Simulation summary

AsGa, As vacancy paired with antisite Ga on the As sublattice, spin-1/2 center with charge +2, near-Cs symmetry
functional: PBEsol on HSE06 geometries
remark: probably depends on the cell's size
sum of As atomic spin populations: 0.50 electrons
sum of Ga atomic spin populations: 0.50 electrons